With r2SCAN+U, we obtain for a neutral missing oxygen atom ($\mathrm{V_{O}}$) in Sr$_2$CrSbO$_6$ (C2/m, no. 12) (Wyckoff position 4i (0.25, 0, 0.2), O-rich limit) a change of net moment of 0.0 μB. Calculations on the (010) surface of Ba$_2$Fe$_2$N$_3$ (Cmce, no. 64) (N termination above Ba) with r²SCAN yield a work function of 3.28 eV. Calculations on a neutral O vacancy in CaV2O4 (P21/c) (site 4e at 0.25 0.57 0.08, O-rich) with r2SCAN+U yield a defect formation energy of 5.94 eV. With r2SCAN+rVV10, we obtain for InRhCl$_6$ (C2, no. 5) a nearest neighbours (Rh–Cl) of 2.34 Å and a nearest neighbours (In–Cl) of 2.52 Å.